Task: estimate the PBE0-D3(BJ)/SMD//B3LYP-D4 result for the aqueous-phase F⁻ attack that cleaves the Si–N bond of the SiN_x model cluster Si(OH)$_3$-NH$_2$ (with 3 extra explicit water molecules and 1 M etchant, via an associative route) (remark: this method missed its lab check).
Answer: Gibbs free energy of the third intermediate (adduct) relative to the separated reactants at 25 °C 9.7 kJ/mol, relative Gibbs energy of TS4 (Si-N bond breaking, 25 °C, separated reactants set to zero) 19.0 kJ/mol and Gibbs free energy of the product complex relative to the separated reactants at 25 °C -23.9 kJ/mol

Q: What does PBEsol give for boron-doped wurtzite Al$_{0.67}$Sc$_{0.33}$N (8.33% of cation sites) ((0001) film, ε$_{xx}$ = ε$_{yy}$ = -2%, single SQS cell (Al$_{28}$Sc$_{16}$B$_4$N$_{48}$)) (remark: not checked against measurements)?
A: The static relative permittivity ε$_r$ normal to c at constant strain is 10.66 and the clamped static relative permittivity along the c axis is 15.80.